Calculated properties

1. the reaction Al(CH3)3* + CuCl* → Al(CH3)3Cl* + Cu* on Al-terminated θ-CuAl2(001): harmonic transition-state theory on rev-vdW-DF2 (remark: this method missed its lab check on barriers; the surface itself rearranges) log10 of the reverse rate coefficient in s⁻¹ per surface site at 300 °C, for unit coverages of the reacting species 10.2